compound	space group	system	method	result	measured
RhIrS3	P21/c	-	r2SCAN+rVV10	average volume per atom 15.7 Å³/atom	-
MnFeB	C2/c	-	r2SCAN meta-GGA	maximum magnetic moment on an individual atom 2.52 μB; saturation magnetic polarisation J$_{s}$ 0.00 T; abs((N_↑ − N_↓)/(N_↑ + N_↓)) at E$_{F}$ 0.00 %; energy gain of the FM state over the most stable alternative spin configuration -9 meV per magnetic atom	-
Mg4BAsSe4	Cm	-	r2SCAN+rVV10	average volume per atom 20.3 Å³/atom	-
orthorhombic Y$_{2}$TiO$_{5}$	-	-	r2SCAN+rVV10	E$_{form}$ -3.77 eV per atom	-
MnIrAl2	P4/mmm	(101) surface	r2SCAN meta-GGA	work function φ 4.09 eV	-
Pb$_{2}$SbF	R$\bar{3}$m	-	r2SCAN+rVV10	computed electronic band gap 0.00 eV	-
MnRhP	Pnma	-	r2SCAN meta-GGA	E$_{form}$ -0.75 eV per atom	-
CuMgV$_{2}$O$_{6}$	C2	-	r2SCAN+U	average volume per atom 10.8 Å³/atom	-
Cs$_{3}$Li$_{2}$Al$_{3}$TiF$_{18}$	R3m	start: r²SCAN	derived from DFT (r2SCAN)	r2SCAN mean-field band gap underlying one-shot GW 5.41 eV	-
CsCe(BO$_{3}$)(CN$_{2}$)	P$\bar{1}$	-	r2SCAN+rVV10	modulus of elasticity in shear 19 GPa; Young's modulus of elasticity 52 GPa	-
V2Fe4Si5	Ibam	-	r2SCAN meta-GGA	K$_{0}$ 179 GPa	-
YAlB4	P4/mmm	(112) surface	r2SCAN meta-GGA	γ$_{surf}$ 1.53 J m⁻²	-
ZrTiCr$_{2}$Ge$_{2}$	P2$_{1}$/m	double counting: fixed, bands: pbesol, kelvin: 600	PBEsol+DMFT at 600 K with a fixed double counting	minimum of the magnetic-ion character at the VBM and at the CBM (DMFT, 0 if gapless or if the gap is set by a wide band) 0.00 %	-
LiCo2Rh	P4mm	-	r2SCAN meta-GGA	density 8.06 g/cm3; signed distance to the hull of all other phases (positive above) 152 meV/atom; cohesion energy 4.05 eV per atom; density of states at the Fermi energy 0.55 per eV per atom	-
HC(NH$_{2}$)$_{2}$FeS$_{2}$	P$\bar{1}$	-	r2SCAN+rVV10	E$_{form}$ -0.34 eV per atom	-
Cu$_{2}$RuO$_{4}$	P$\bar{1}$	-	r2SCAN meta-GGA	maximum magnetic moment on an individual atom 1.06 μB; saturation magnetic polarisation J$_{s}$ 0.00 T; abs((N_↑ − N_↓)/(N_↑ + N_↓)) at E$_{F}$ 0.00 %	-
Li13Co8Ni8H15	I4/mmm	-	r2SCAN meta-GGA	density 4.54 g/cm3; signed distance to the hull of all other phases (positive above) 52 meV/atom; cohesion energy 3.22 eV per atom; density of states at the Fermi energy 0.33 per eV per atom	-
cobalt(II) sulfide	P4$_{2}$/mnm	-	r2SCAN meta-GGA	magnetization M 0.00 μB/atom	-
Bi2MnSnS6	C2/m	-	r2SCAN+rVV10	maximum magnetic moment on an individual atom 4.27 μB; saturation magnetic polarisation J$_{s}$ 0.00 T; energy gain of the FM state over the most stable alternative spin configuration -10 meV per magnetic atom	-
Rb3K(BF4)4	P-4m2	(001) surface, another cut	r2SCAN meta-GGA	γ$_{surf}$ 0.16 J m⁻²	-
Cu$_{7}$MnFe$_{10}$O$_{24}$	C2/m	-	r2SCAN meta-GGA	maximum magnetic moment on an individual atom 3.79 μB; saturation magnetic polarisation J$_{s}$ 0.00 T; energy gain of the FM state over the most stable alternative spin configuration -230 meV per magnetic atom	-
CoPdSe$_{2}$	P4$_{2}$/mmc	double counting: fixed, bands: r2scan, kelvin: 600	r2SCAN+DMFT at 600 K with a fixed double counting, paramagnetic	paramagnetic DMFT band gap 0.0 eV; largest dynamically screened local magnetic moment along a single axis in the paramagnetic phase (DMFT) 1.05 μB; largest equal-time local moment ⟨m_z²⟩^(1/2) from dynamical mean-field theory (DMFT) 1.73 μB	-
CoNi3Be4	R3	-	r2SCAN meta-GGA	maximum magnetic moment on an individual atom 0.88 μB; saturation magnetic polarisation J$_{s}$ 0.00 T; abs((N_↑ − N_↓)/(N_↑ + N_↓)) at E$_{F}$ 0.00 %; energy gain of the FM state over the most stable alternative spin configuration -5 meV per magnetic atom	-
BaCoN	Cmcm	-	r2SCAN meta-GGA	signed distance to the hull of all other phases (positive above) 22 meV/atom; density of states at the Fermi energy 0.04 per eV per atom	-
ZrTi$_{2}$Mo$_{2}$N$_{5}$	C2/m	-	r2SCAN meta-GGA	modulus of elasticity in shear 120 GPa; Young's modulus of elasticity 315 GPa	-
Tl$_{2}$Ge$_{2}$S$_{5}$	C2/c	gap: HSE06, wavelength: 589, thickness: 500	r2SCAN meta-GGA	computed Kane energy at the minimum direct band gap 0.06 eV	-
CsRaLaMoO$_{6}$	F$\bar{4}$3m	-	HSE06 hybrid DFT	E$_{form}$ -2.50 eV per atom	-
VAsO$_{3}$	Pnma	-	r2SCAN+U	computed electronic band gap 0.70 eV	-
Cu$_{2}$Fe$_{2}$WS$_{5}$	P1	-	r2SCAN+rVV10	magnetization M 0.16 μB/atom	-
Cu$_{2}$RhIrRe$_{2}$S$_{8}$	I$\bar{4}$	-	HSE06 hybrid DFT	computed minimum direct band gap 1.40 eV; computed band gap including spin-orbit coupling 1.27 eV; density 7.49 g/cm3; signed distance to the hull of all other phases (positive above) -22 meV/atom	-
RbNaCoMnSe$_{3}$	C2/m	-	r2SCAN meta-GGA	E$_{form}$ -0.94 eV per atom	-
zirconia	P6$_{3}$/mmc	-	r2SCAN meta-GGA	computed electronic band gap 1.19 eV	ZrO2 (phase not stated): band gap 5.7 eV (approximate)